DFT results

Crystal  Symmetry  Case  Theory  Remark  Result
trigonal strontium zinc fluoride SrZn2F6  P-31m  -2% uniaxial strain along [1-100]  r²SCAN  -  average lateral strain 0.815 %
monoclinic yttrium aluminum chromium nitride Y6AlCr2N3  C2/m  -  r²SCAN  not the ground state  mean Cr–neighbor distance (12 nearest neighbors) 3.338 Å; mean Al–neighbor distance (12 nearest neighbors) 3.334 Å
orthorhombic Ta-Nb compound TaNb2  Cmmm  -  PBEsol  -  longitudinal wave velocity of the polycrystalline aggregate 4.680 km s⁻¹; transverse elastic wave velocity in the polycrystal 2.008 km s⁻¹; Debye temperature from elastic wave velocities 259.9 K
cubic Li-Pd-Al compound Li2PdAl  F-43m  -  PBEsol  -  formation energy from the elements -0.5 eV/atom
tetragonal SrMg2NSb  P4/mmm  -  HSE06  -  calculated energy gap 0.0 eV
ScInN2  C2/m  -1.2% uniaxial strain along [001]  PBEsol  -  atomic volume 12 Å³/atom
YRu2Ga2B  P4/mmm  -  PBEsol  -  formation energy from the elements -0.6 eV/atom
LaCuO3  R-3c  -  MACE-MPA-0 (machine-learned potential)  -  softest optical mode frequency at q = 0 (negative if unstable) 57.46 cm⁻¹
tetragonal Ti-Nb-V-Bi compound TiNbVBi  I4/mmm  -  r²SCAN  without LO-TO splitting  highest optical phonon frequency at Γ 255 cm⁻¹
rhombohedral CdInPS  R3m  -1.2% uniaxial strain along [0001]  PBEsol  -  atomic volume 25 Å³/atom
cubic Kr  Pm-3n  at 6 GPa  CHGNet 0.3.0+D3(BJ) (machine-learned potential)  without LO-TO splitting  highest optical phonon frequency at Γ 127 cm⁻¹
Nb3Rh  Pm-3n  -  AM05  -  D(E) averaged from about 0.2 eV below to about 0.2 eV above EF 0.770 states/eV per atom
orthorhombic strontium tin sulfide Sr2SnS4  Ama2  -  HISS  -  calculated energy gap 4.3 eV
W2SeSO8  Cm  -  r²SCAN  -  mean W–neighbor distance (5 nearest neighbors) 2.007 Å
monoclinic K2ScSbS4  P2/m  -  vdW-DF2  -  calculated energy gap 1.5 eV
trigonal hafnium zirconium sulfide HfZr2S6  P-31m  -  HSE06+D3(BJ)  without LO-TO splitting  highest optical phonon frequency at Γ 342 cm⁻¹